ThPd [Cmcm, No. 63] / r2SCAN meta-GGA / net magnetic moment: 0.00 μB/atom